Calculations on Ti$_{3}$Al$_{3}$C$_{5}$ in #194 with r2SCAN yield a shear modulus of 162 GPa and a Young's modulus of 388 GPa.
Calculations on Tl2SiS3 in P-1 with the study of doping limits (r2SCAN+rVV10, against HSE06's band edges) yield a p-type doping limit above the valence-band top of -0.05 eV.